DFT results

Ga₂In₂Pd₃ (space group Immm) | DFT-r2SCAN | lightness (L*): 82 | CIELAB a*: -2 | CIELAB b*: 10 | metric chroma C*_ab: 10
In₂Ag₂MgLa (space group P3̄m1) | DFT-r2SCAN | E_f: -0.4 eV/atom
TmPtIn (space group P-62m) | DFT-r2SCAN | thulium 5d density of states at the Fermi energy per eV per thulium atom: 0.94 | platinum 5d density of states at the Fermi energy per eV per platinum atom: 0.23 | indium 5s density of states at the Fermi energy per eV per indium atom: 0.024 | indium 5p density of states at the Fermi energy per eV per indium atom: 0.75
Pd₂CoY₆ (space group P2₁/c) | DFT-r2SCAN | mean net atomic charge of Y from Bader analysis: 1.20 e | mean net atomic charge of Co from Bader analysis: -2.30 e | mean net atomic charge of Pd from Bader analysis: -2.46 e
ScBr4 (space group C2/m) | r²SCAN+SOC | valence-band spin splitting: 0.00 meV | valence-band spin-splitting coefficient α: 0.00 eV Å | SOC-induced conduction-band spin splitting: 0.00 meV | k-linear conduction-band spin-splitting coefficient: 0.00 eV Å
Ni₈MnSc₃ (space group R3m) | DFT-r2SCAN | plasma energy ħω_p: 3.14 eV | root-mean-square Fermi velocity: 3.01 ×10⁵ m/s | ρ_0 × λ: 15.9 ×10⁻¹⁶ Ω m² | smallest principal plasma frequency: 3.14 eV | largest principal value of ω_p: 3.15 eV | ρ_0λ along the best axis: 15.9 ×10⁻¹⁶ Ω m²
AuPd₆Fe₂ (space group C2/m) | DFT-r2SCAN | Fe magnetic moment: 3.53 Bohr magnetons | Au magnetic moment: 0.06 Bohr magnetons
Cu3Si (space group P63/mmc) | DFT-r2SCAN | volume: 12 Å3/atom
Ni₁₂Fe₃Nb (space group P4/mmm) | DFT-r2SCAN | niobium 4d density of states at the Fermi energy per eV per niobium atom: 0.35 | iron 3d density of states at the Fermi energy per eV per iron atom: 0.29 | nickel 3d density of states at the Fermi energy per eV per nickel atom: 0.56
C₁₄H₈Cl₄K₂O₅ (space group C2/c) | r²SCAN+rVV10 | mean net atomic charge of K from Bader analysis: 0.88 e | mean net atomic charge of H from Bader analysis: 0.23 e | mean net atomic charge of C from Bader analysis: 0.28 e | mean net atomic charge of O from Bader analysis: -1.30 e | mean net atomic charge of Cl from Bader analysis: -0.25 e
ScZr2Si2 (space group P4/mbm) | DFT-r2SCAN | mean net atomic charge of Sc from Bader analysis: 1.35 e | mean net atomic charge of Zr from Bader analysis: 1.10 e | mean net atomic charge of Si from Bader analysis: -1.77 e
Al₂ZnSe₂S₂ (space group C2) | GW (G0W0@r²SCAN) | calculated energy gap: 4.2 eV